DFT results

1. wurtzite GaN (P63mc), Ca on Ga's site next to a vacancy of Ga, net spin 2 μB at charge -2 and 1 μB at charge -3: HISS (remark: one charge is never the lowest (negative U); the pair isn't bound at some charges; such values missed their lab check) relaxation energy (charge -2, from the geometry of charge -3) 0.69 eV, Huang Rhys factor (charge -2, from the geometry of charge -3) 16, effective phonon energy (charge -2, along the -2/-3 configuration coordinate) 38 meV, relaxation energy (charge -3, from the geometry of charge -2) 0.73 eV, Huang Rhys factor (charge -3, from the geometry of charge -2) 16, effective phonon energy (charge -3, along the -2/-3 configuration coordinate) 41 meV
2. 3C-carborundum (F-43m), point defect N_i, total magnetization (μB): 1 for q = +2, 0 for q = +1: HSE06 (remark: the spin is unsure; such values missed their lab check) relaxation energy (charge +2, from the geometry of charge +1) 0.50 eV, Huang Rhys factor (charge +2, from the geometry of charge +1) 8.0, effective phonon energy (charge +2, along the +2/+1 configuration coordinate) 57 meV, relaxation energy (charge +1, from the geometry of charge +2) 0.54 eV, Huang Rhys factor (charge +1, from the geometry of charge +2) 8.0, effective phonon energy (charge +1, along the +2/+1 configuration coordinate) 62 meV
3. α-quartz silicon dioxide, (Zr_Si + Li_i) complex, total magnetization (μB): 0 for q = +1, 1 for q = 0: r²SCAN (remark: such values missed their lab check) relaxation energy (charge +1, from the geometry of charge 0) 1.26 eV, Huang Rhys factor (charge +1, from the geometry of charge 0) 37, effective phonon energy (charge +1, along the +1/0 configuration coordinate) 27 meV, effective phonon energy (charge 0, along the +1/0 configuration coordinate) 29 meV, emission width at 0 K (hole capture at charge 0) 0.60 eV
4. β-trisilicon tetranitride (P63/m), point defect Ta_i, spin magnetic moments of 0 and 1 μB in charge states -1 and -2, respectively, metastable in charge state -1: HSE06 (remark: one charge is never the lowest (negative U); a lower electronic state was found; the same atoms are lower as another defect; such values missed their lab check) relaxation energy (charge -1, from the geometry of charge -2) 0.56 eV, Huang Rhys factor (charge -1, from the geometry of charge -2) 9.4, effective phonon energy (charge -1, along the -1/-2 configuration coordinate) 45 meV, relaxation energy (charge -2, from the geometry of charge -1) 0.55 eV, Huang Rhys factor (charge -2, from the geometry of charge -1) 9.0, effective phonon energy (charge -2, along the -1/-2 configuration coordinate) 47 meV